1. hydroxylated monoclinic HfO2(-111), with 2.3 terminal OH and 2.3 bridging OH per nm², C atom (bonded to 3 C and Ru; one of 3 alike) of intact adsorbed (2,4-dimethylpentadienyl)(ethylcyclopentadienyl)ruthenium, coverage 0.76 per nm²: PBEsol ΔSCF on r²SCAN+rVV10 geometries (remark: not checked against measurements) core-level C 1s binding-energy shift (relative to C bonded to 3 C and Ru in gaseous Ru(EtCp)(dmpd), 1.43, 1.43, 1.50 and 2.15 Å from its heavy neighbours) -0.08 eV
2. P-doped Mo(100) (one substitutional dopant, site 1.4 Å below the surface): rev-vdW-DF2 (remark: this method missed its lab check on pure metals) ΔE for host + PH3(g) → host with P in place of one Mo + 3/2 H2(g) + Mo(s) -0.43 eV, segregation energy relative to the equivalent site 4.6 Å below the surface (negative if this site is favored) -0.54 eV
3. Os (No. 194), unsupported Ø 0.48 nm nanowire with [10-10] axial orientation, made, periodic cell containing 6 atoms: RPBE on rescaled r²SCAN geometries (remark: not checked against measurements) energy per atom relative to the bulk crystal at 0 K 2.601 eV/atom, energy relative to bulk, normalised to the nominal surface area (T = 0 K) 3.47 J/m2
4. oxygen vacancy in amorphous In–Ga–O (In:Ga = 1:2), S3 (180-atom structural model): HISS (remark: a learned potential made the glass; not checked against measurements; the highest saddle's energy is only estimated) minimax barrier for long-range diffusion starting at the lowest-energy site, charge state +2 1.10 eV
5. gas-phase dissociative electron attachment e⁻ + Cu(acac)(N2) → Cu(acac)⁻ + N2, acac: acetylacetonato: B2GP-PLYP-D3(BJ)//ωB97X-D3(BJ) (remark: not checked against measurements) E_th (thermochemical, 0 K) 0.57 eV
6. TiN(100) (clean surface), full inhibitor layer of trimethylamine (bound by NMe3 → C3H8N* + ½ H2), 1.78 nm² surface unit cell, packing density 2.8 molecules/nm²: r²SCAN+rVV10 (remark: its electronic state is in doubt; this layer may not form) work function 2.64 eV
7. PtI2 adsorbed at the (011) face of PtSi with Si termination (axis convention b < a < c): detailed balance with unit sticking on r²SCAN+rVV10//rev-vdW-DF2 (remark: the same calculation in rev-vdW-DF2 missed its lab check on binding energies) desorption rate constant at 200 °C, log10(k/s⁻¹) -35.5, desorption rate constant at 300 °C, log10(k/s⁻¹) -26.4, desorption rate constant at 400 °C, log10(k/s⁻¹) -20.0
8. amorphous oxide of In and Zn in the atomic ratio 1:5, O atom (bonded to 1 In and 3 Zn; 3.55 Å from the defect) at an O vacancy holding two H (charge +2; as one H on metal and a hydroxyl; the missing O was bonded to 1 In and 3 Zn; nearest metals Zn at 1.9 Å, Zn at 2.2 Å, In at 2.3 Å, Zn at 2.8 Å and Zn at 3.1 Å): HSE06 on r²SCAN geometries (remark: such values missed their lab check; a learned potential made the glass; the sign means little, as η is near 1) NQCC C_Q for ¹⁷O 2.83 MHz
9. gas-phase dissociation InMe(CF3)⁻ → InMe⁻ + CF3: ωB97M-V//ωB97X-D3(BJ) (remark: not checked against measurements) energy of dissociation at 0 K 3.24 eV
10. clean (111)-oriented platinum surface, one impact of a neutral 4 eV Xe atom, θ_i = 45° from the normal, impact parameters b_1 = 1.84 Å and b_2 = 1.91 Å (both top-layer Pt), T_s = 0 K: r²SCAN molecular dynamics (remark: one trajectory, not a mean) Xe projectile depth at deepest penetration (from the topmost host atom, positive downward) -2.02 Å, shortest distance reached between the projectile and any platinum atom 2.38 Å, maximum E_recoil over all Pt atoms of the slab 0.37 eV
11. scission of surface-bound CH2CNC into surface-bound CH2C and CN on Co(0001): optB88-vdW//rev-vdW-DF2 (remark: the same calculation in rev-vdW-DF2 missed its lab check) E_a from the adsorbed reactant 0.30 eV
12. OH⁻-mediated Al–O bond scission in the Al2O3 model cluster Al(OH)F(H2O)-OAl(OH)2(H2O) in water, hydrolysis in 1 M etchant with 3 extra explicit solvent waters: B3LYP-D4/C-PCM (remark: this method missed its lab check; the metal has fewer neighbors than in many solids, so may react far more easily than its film; the metal may hold too few waters; ωB97M-V's barriers on metals are below measured ones; forms with a further bridge, which can be much lower, were left out) rise in G at 25 °C evaluated between the same two points as the ωB97M-V barrier 36.0 kJ mol⁻¹
13. gas-phase dissociation Y(EtCp)2 → Y(EtCp) + EtCp: ωB97M-V//ωB97X-D3(BJ) (remark: not checked against measurements; a ground state's spin is unsure) BDE at 0 K 4.07 eV
14. amorphous InGaZnO4 (a-InGaZnO4), O atom (bonded to 2 In and 2 Zn; 3.13 Å from the defect) at an O vacancy holding one H (charge +1; as H on metal; the missing O was bonded to 2 In and 2 Zn; nearest metals Zn at 1.9 Å, In at 2.0 Å, In at 2.4 Å, Zn at 2.5 Å and Zn at 3.8 Å): LAK on r²SCAN geometries (remark: such values missed their lab check; a learned potential made the glass) NQCC C_Q for ¹⁷O -3.15 MHz
15. cristobalite-like GeSe2 (No. 122), Si interstitial defect (Si_i): DFT-HSE06 (remark: this charge state isn't settled) closest silicon–selenium distance, charge state +4 2.35 Å, closest silicon–selenium distance, charge state +2 2.56 Å, closest silicon–selenium distance, charge state +1 2.23 Å, closest silicon–selenium distance, charge state 0 2.24 Å, closest silicon–selenium distance, charge state -1 2.24 Å, closest silicon–selenium distance, charge state -2 2.21 Å
16. Ru (0001), bare, tetrakis(dimethylamido)hafnium adsorbed on a full inhibitor layer of hexanethiol (bound by HexSH → C6H13S* + ½ H2; 5.7 per nm²), less one molecule per cell,, slab cell with a surface area of 1.57 nm²: r²SCAN+rVV10 (remark: not checked against measurements) adsorption energy of the intact molecule, negative when bound -0.71 eV
17. Mn at the Cu Σ3 (112)[1-10] symmetric tilt GB (fcc), in the boundary plane on an Cu site, 1 solute per 0.63 nm²: DFT-r2SCAN (remark: this method missed its lab check) segregation energy relative to a substitutional site in bulk Cu (negative = favorable segregation) 0.01 eV
18. hydroxylated m-ZrO2(-111) with 4.5 bridging OH/nm², reaction O-H* + HfCl4 → O-HfCl3* + HCl, 1.33 nm² periodic slab, gas held at 10 Pa: transition-state theory on r²SCAN+rVV10 (remark: not checked against measurements; with estimated vibrations) activation energy from the local Arrhenius slope for gaseous product desorption at 250 °C 0.50 eV, log10(A_des / s⁻¹) for the gaseous product at 250 °C 15.2, log10 of the first-order rate constant for desorption of the gaseous product in s⁻¹ at 250 °C 10.4
19. AlN(10-10), with one NH2 on each top Al and one H on each top N, reaction N-H* + N-AlCl2* → (N)2AlCl* + HCl (later ligand exchange; following N-H* + AlCl3 → N-AlCl2* + HCl; the grafted Al is bonded to one N and two NH2 of the surface), 0.93 nm² cell: ωB97M-V//r²SCAN+rVV10 (remark: not checked against measurements) reaction energy to the separated products at the best site found 2.67 eV
20. bare Si(100), with buckled dimers (p(2×2)), surface Si atom (bonded to 3 Si, and to Sn of the adsorbate; 0.3 Å below the adsorbate-free surface's top heavy atom) beside reacted SnCl4 (split into Cl2Sn (on Si) and 2 × Cl (on Si)), coverage 0.85 per nm²: HSE06 ΔSCF on r²SCAN+rVV10 geometries (remark: its lab check passed, but had no case like this; other products may be lower) binding energy E_b of the silicon 2p3/2 level with respect to the vacuum level of the surface without adsorbates (calibrated to one measured line) 104.47 eV, XPS chemical shift of Si 2p3/2 from the substrate component 0.17 eV
21. amorphous oxide of In and Ga in the atomic ratio 1:5, O atom (bonded to 3 Ga; 3.25 Å from the defect) at an O vacancy holding two H (charge 0; as two H on metals; the missing O was bonded to 3 Ga; nearest metals Ga at 2.0 Å, Ga at 2.0 Å, Ga at 2.5 Å, Ga at 3.2 Å and Ga at 3.6 Å): DFT-r2SCAN (remark: such values missed their lab check; a learned potential made the glass) NQCC C_Q for ¹⁷O 4.01 MHz, η_Q 0.39
22. extra O atom at an interstitial site near the amorphous SiO2/amorphous InGaZnO4 interface, depth 6.2 Å in a-InGaZnO4 from interface 2, coordination: 1 In + 1 O + 1 Zn (q = +2), 2 Ga + 1 In + 1 Zn (q = -2): HISS (remark: one site in one model; a metastable level in HSE06; not converged with the cell's size; an unsure charge correction; the same calculation in HSE06 missed its lab check) (+2/+1) charge transition level above the VBM of amorphous InGaZnO4 2.02 eV
23. O-segregated Mo(110)/3C-SiC(111) coincidence interface, Si-terminated, solute coverage 1 atom per 0.84 nm², 6:5 coincidence cell, 19.5° rotation, SiC strained 2.3% and 0.2%: DFT-PBEsol (remark: not checked against measurements; an idealized interface, with no sites tried inside the SiC) E_seg,min (from a bulk Mo interstitial site, negative if bound) -2.09 eV
24. acac adlayer on mixed Al/Rh-terminated RhAl(110), 1.77 nm² cell, acac: acetylacetonate: optB88-vdW//rev-vdW-DF2 (remark: not checked against measurements) mean formation energy per adsorbate at 0.6 per nm², referenced to CH4(g), H2O(g) and H2(g) 3.94 eV, mean formation energy per adsorbate at 1.1 per nm², referenced to CH4(g), H2O(g) and H2(g) 3.87 eV, mean formation energy per adsorbate at 1.7 per nm², referenced to CH4(g), H2O(g) and H2(g) 3.80 eV, mean formation energy per adsorbate at 2.3 per nm², referenced to CH4(g), H2O(g) and H2(g) 3.84 eV, mean formation energy per adsorbate at 2.8 per nm², referenced to CH4(g), H2O(g) and H2(g) 3.85 eV, mean formation energy per adsorbate at 3.4 per nm², referenced to CH4(g), H2O(g) and H2(g) 3.96 eV